Simulation summary

| crystal | symmetry | system | method | result | measured |
|---|---|---|---|---|---|
| cubic NZr | - | - | r2SCAN | near-Fermi-level density of states (DOS, window half-width ≈ 0.2 eV) 0.324 states/eV per atom; average v_F 10.46 10⁵ m/s; shear modulus (VRH average) 159.8 GPa; Young's modulus (Voigt–Reuss–Hill average) 398.8 GPa; second-order elastic constant C11 559.4 GPa; second-order elastic constant C12 116.3 GPa | shear modulus 153 GPa (rock salt, average shear modulus), Young's modulus 510 GPa (fcc), C11 471 GPa (rock salt), C12 88 GPa (rock salt) |
| As2FeMo | Pmn2_1 | -4.5% equibiaxial strain in (100) | PBEsol | near-Fermi-level density of states (DOS, window half-width ≈ 0.2 eV) 0.632 states/eV per atom; electron spin polarization in an energy window around E_F -56.36 %; max. atomic spin moment m_s 1.770 Bohr magnetons | - |
| HfO4V | I-4m2 | - | PBEsol | near-Fermi-level density of states (DOS, window half-width ≈ 0.2 eV) 0.559 states/eV per atom; electron spin polarization in an energy window around E_F 95.42 %; max. atomic spin moment m_s 0.986 Bohr magnetons | - |
| CrO6W | P4/mmm | - | r2SCAN+rVV10 | near-Fermi-level density of states (DOS, window half-width ≈ 0.2 eV) 0.471 states/eV per atom | - |